Simulation summary

Task: estimate the PBEsol result for FeNi2 intermetallic (Cmcm).
Answer: enthalpy of formation -0.1 eV/atom

Q: What does PBE give for the copper oxide CuO (P4_2/mmc) (-0.75% biaxial strain in the (001) plane)?
A: The average DOS within approximately ±0.2 eV of the Fermi level is 0.568 states/eV per atom, the mean magnitude of the group velocity on the Fermi surface is 2.897 10⁵ m/s, the strain energy is 0.909 meV atom⁻¹ and the average of the two in-plane principal stresses (tension taken as positive) is -1.450 GPa.

Task: estimate the MACE-MPA-0 (machine-learned potential) result for La5YO9 (P3m1) (+1.5% biaxial strain in the (11-20) plane).
Answer: V/N 16 Å^3/atom

Q: What does revPBE give for PtCoNi2Si4 (Pm)?
A: The V/N is 13 Å^3/atom.

Q: What does PBE give for the tungsten molybdenum oxide WMoO5 (C2/m) (C2/m order with 86% unlike pairs)?
A: The average DOS within approximately ±0.4 eV of the Fermi level is 0.346 states/eV per atom, the spin polarisation of the electronic states near the Fermi level is 4.97 % and the largest local spin magnetic moment μ_spin is 0.610 μB.

Q: What does PBE give for GaAl5N6 (R32)?
A: The unit cell dimension a is 5.743 Å, the length of lattice vector c is 12.87 Å, the D_calc is 3.911 g cm⁻³ and the average distance from each atom to its closest neighbor is 1.910 Å.

Task: estimate the LDA result for In (Pm-3m).
Answer: average DOS within approximately ±0.2 eV of the Fermi level 0.515 states/eV per atom, mean magnitude of the group velocity on the Fermi surface 13.72 10⁵ m/s, C11 100.8 GPa, C12 15.25 GPa and C44 -5.02 GPa

Task: estimate the PBE result for the cadmium zinc telluride CdZnTe2 (P3m1) (-1% biaxial strain in the (0001) plane).
Answer: V/N 32 Å^3/atom